Simulation summary

r2SCAN on r2SCAN+rVV10 geometries predicts that an O atom (in CH4AlO; bonded to H and Al; accepting an H bond from O) of the adsorbed product of the step O-AlMe2* + H2O → O-AlMe(OH)* + CH4 (earlier: AlMe3 monomer binds at O-H and loses Me as CH4) on non-crystalline InGaZnO$_{4}$ carrying 6.9 OH per nm² of surface (surface coverage 0.86 nm⁻²) (remark: one small patch, and a learned potential made the glass; the surface is metastable, as it has a lower form; the product may have lower forms) has an initial-state Bader charge of O (no core hole) of -1.43 e, a QTAIM charge of O in the presence of the core hole, including the hole's charge of -0.84 e and a Bader electron gain ΔN of the adsorbate in response to core ionization (overestimates the transferred charge) of 0.15.
HSE06 gives N on O's site in a stack of orthorhombic Hf0.5Zr0.5O2 between W(001) electrodes with 6.0 more O per nm² (site coordinated to 1 Hf and 2 W, 1.3 Å from the electrode's surface plane at interface 2, 7.5×10¹³ cm⁻²) (remark: one site in one model; not checked against measurements) a defect formation energy, E$_{F}$ set by the metal electrode, μ from the total energies of the N$_{2}$ and O$_{2}$ molecules of 2.85 eV.
rev-vdW-DF2//r2SCAN+rVV10 gives the reaction C6H6N* + H2O → aniline + OH* at a full inhibitor layer of aniline (bound by aniline + OH* → C6H6N* + H2O; 4.2 per nm²) on native copper oxide modeled as Cu$_{2}$O(100) with 5.6 bridging OH nm⁻² (cell footprint 1.43 nm²) (remark: r2SCAN+rVV10 missed its lab check on layers' densities and losses; the gaseous product is hardly bound there) an energy of the adsorbed products relative to the separated reactants of 0.81 eV.
LDA predicts that a 3-layer stack of MoSe2 in AbA CaC AbA stacking (sites lettered from the bottom, anions in capitals) (remark: not checked against measurements) has an in-plane lattice constant held at the single-layer value of 3.244 Å, a Δφ (electrostatic potential in vacuum, above minus below) of 0.0 mV and a P_2D (out of plane, positive upward) of 0.000 pC/m.
ωB97M(2)//PBE0-D3(BJ) predicts that the gas-phase reaction TiF → Ti + F (remark: a ground state's spin is unsure) has a ΔH$_{diss}$(298 K) of the bond of 556.4 kJ mol⁻¹.
scalar-relativistic r2SCAN gives an isolated Zn⁰–La⁰ atom pair (lowest electronic state found, relative to the separated-atom limit) (remark: not checked against measurements; r2SCAN's free La atom has a configuration that isn't the lowest in CCSD(T)) a V(r = 1.6 Å) of 15.22 eV, a V(r = 1.8 Å) of 7.145 eV, a V(r = 2 Å) of 3.179 eV, a V(r = 2.2 Å) of 1.133 eV, a V(r = 2.4 Å) of 0.115 eV and a V(r = 2.6 Å) of -0.355 eV.
r2SCAN + spin-orbit coupling + Boltzmann transport with a constant mean free path gives K3Hg11 (space group Immm) (r2SCAN structure, axes a < b < c) (remark: not checked against measurements) a [ρ(B) − ρ(0)]/ρ(0) (orbital, B ⊥ J, mean of three axes, Bλ = 100 T nm) of 6.3 %, a [ρ(B) − ρ(0)]/ρ(0) (orbital, B ⊥ J, mean of three axes, Bλ = 1000 T nm) of 130 %, an ordinary (orbital) longitudinal magnetoresistance averaged over three axes at a field–mean-free-path product of 100 T nm of 3.3 % and an ordinary (orbital) longitudinal magnetoresistance averaged over three axes at a field–mean-free-path product of 1000 T nm of 41 %.
r2SCAN + spin-orbit coupling gives C15 LaNi$_{2}$ (r2SCAN lattice parameters and atomic positions) a ρ₀λ figure of merit in the constant-mean-free-path approximation of 15.9 ×10⁻¹⁶ Ω m².